Calculated properties

r2SCAN gives Mg2CdZnSe4 (I-42m) an E_form of -1.13 eV/atom.